Computed values

Task: estimate the r2SCAN+rVV10 result for the (11-2) surface of Ba3Sb4Zn2 (C2/m).
Answer: surface energy γ 0.56 J m⁻²

Q: What does r²SCAN give for the (11-3) surface of Dy3Pr2Si4 (P2_1/c)?
A: The surface energy γ is 1.17 J m⁻².

Task: estimate the r²SCAN result for the (01-12) surface of GeIn2Mn2 (P-3m1).
Answer: surface energy γ 0.81 J m⁻²

Task: estimate the r2SCAN+rVV10 result for the (110) surface of O4SnZr (Cmmm).
Answer: surface energy γ 1.59 J m⁻²

Q: What does r²SCAN give for the (11-23) surface of BeNi3Sc2 (R-3m) (non-spin-polarized)?
A: The surface energy γ is 1.86 J m⁻².

Q: What does LDA give for the (001) surface of O8SiZr3 (I-42m)?
A: The surface energy γ is 1.58 J m⁻².

Task: estimate the r²SCAN result for the (131) surface of GaGeTi (Cmcm).
Answer: surface energy γ 1.32 J m⁻²

Q: What does r²SCAN give for the (113) surface of SrIrIn5 (P4/mmm)?
A: The surface energy γ is 0.78 J m⁻².